Calculated properties

r2SCAN+rVV10 shifted to the HSE06 gap run on PuTlLiCl₆ [P3̄1c] finished: ordinary refractive index at 589 nm = 2.07, nc(589 nm) = 2.12
r2SCAN shifted to the HSE06 gap run on PuAgAc₂O₈ [P1̄] finished: 589 nm refractive index along an indicatrix axis inclined at 41° to a = 2.13, 589 nm refractive index for polarization 26° off the c-axis = 2.58, refractive index at 589 nm in a direction 50° from the b axis = 2.67
r2SCAN+rVV10 shifted to the HSE06 gap run on PtKCs₂O₂ [Pnnm] finished: refractive index along the a axis at 589 nm = 2.02, refractive index along the b axis at 589 nm = 2.05, nc(589 nm) = 1.98
r2SCAN shifted to the HSE06 gap run on VAlMg₂O₆ [R3] finished: ordinary refractive index at 589 nm = 2.32, nc(589 nm) = 2.27
r2SCAN+rVV10 shifted to the HSE06 gap run on C₁₆H₁₇NO₄SZn [P2₁] finished: refractive index along the b axis at 589 nm = 1.71, 589 nm refractive index along an indicatrix axis inclined at 37° to a = 1.86, 589 nm refractive index for polarization 19° off the c-axis = 2.07
r2SCAN+rVV10 shifted to the HSE06 gap run on Ag₂NaK₃P₂ [Pm] finished: 589 nm refractive index for polarization 37° off the c-axis = 2.70, 589 nm refractive index along an indicatrix axis inclined at 49° to a = 3.29, refractive index along the b axis at 589 nm = 4.26
r2SCAN+rVV10 shifted to the HSE06 gap run on C₁₂H₃₆AlCl₃O₆S₆ [R3̄] finished: ordinary refractive index at 589 nm = 1.66, nc(589 nm) = 1.68
r2SCAN+U shifted to the HSE06 gap run on BaFeF6 [I4/mmm] finished: ordinary refractive index at 589 nm = 2.17, nc(589 nm) = 1.60